When a neutral Ir-site vacancy (V_Ir) (site 2 of 2) in Ba1 Ir1 in No. 194 (supercell size: 32 atoms) is calculated with DFT-PBEsol, the density of states N(E) averaged over approximately EF ± 0.4 eV is 1.143 states/eV per atom.

When a (100)-oriented film of gadolinium vanadate (GdVO4) (roughly 7 angstroms thick) is calculated with HISS, the ionization potential is 9.00 eV.

When the (110) surface plane of B1 Pd2 in No. 58 (13.8 Å thick film) is calculated with DFT-r2SCAN, the E_surf is 1.45 J/m^2.

When the (010) surface plane of Cu3 Ni2 Pt1 in No. 8 (7.8 Å thick film) is calculated with vdW-DF-C09, the work function is 4.50 eV.

We ran DFT-HSE06 on I3 In1 Sn1 in No. 12 and found that its lattice parameter a is 15.53 Å, its unit-cell edge length b is 4.618 Å, its unit cell dimension c is 12.75 Å, its crystal density is 4.657 g/cm³, its nearest-neighbor distance averaged over all atoms is 3.158 Å and its lattice parameter β (conventional cell) is 106.6 degrees.

When C2 Hf3 in No. 166 is calculated with PET-OMAD-S (machine-learned potential), the cell volume per atom is 14.7 Å^3/atom.

We ran r²SCAN-L on LiCd2GaS4 in I-42m and found that its cell volume per atom is 22.7 Å^3/atom.

We ran B3LYP on Nb incorporated on the Ti sublattice (Nb_Ti) (site 1 of 2) in Cu2 O8 Ti3 in No. 12 (1/6 substitution) (remark: not the ground state) and found that its calculated largest energy gap near the Fermi level is 1.914 eV, its calculated energy gap between occupied and unoccupied states is 0.000 eV, its cell spin magnetic moment is 3 Bohr magnetons and its largest local spin magnetic moment μ_spin is 0.674 Bohr magnetons.